Calculated properties

Compound, System, Functional, Remark, Bond distance of the new Ti–Br bond in the final state [Å]
"SrTiO3(001) (tetragonal phase, TiO2 termination, no adsorbates)", "etch step *Ti + *OH + HBr(g) → *Ti-Br + H2O(g) (HBr turning OH into H2O, with its Br going to Ti; once the site has reacted with 1 HBr), 1.21 nm² surface cell", r2SCAN+rVV10, the reference surface relaxed to a lower form, 2.67